compound; symmetry; case; theory; calculated energy band gap [eV]
hexagonal RuGa2Al6; P-62m; -; HISS; 0.0
tetragonal ordered Cs0.25K0.25Rb0.5MgP; I4mm; -; RS-DDH; 2.6
orthorhombic Ga3NP2; Imm2; (001) plane strained biaxially by -0.8%; DFT-HSE06; 1.2
tetragonal ordered Cd0.5Zn0.5SnBi2; I-4; P = 4.5 GPa; DFT-HSE06; 0.0
monoclinic Sn4S3O3; Cm; -; evGW0@r²SCAN; 1.8
monoclinic HPbSeCl; C2/m; -; HSEsol; 2.4
rhombohedral Mo2InC; R3m; -; DFT-HSE06; 0.0
Ba3SrO4; Pm-3m; -; DFT-HSE06; 3.5
SrCu3O4; Cmmm; -1% uniaxial strain along [010]; PBEsol+DMFT; 0.0
orthorhombic W2IrNi; Pmm2; -; HSE12s; 0.0
monoclinic BaCu2SiSe2Te2; C2; -; DSH; 2.3
rhombohedral ordered K1.5Li1.5P; R-3m; -; LC-ωPBE+SOC; 6.2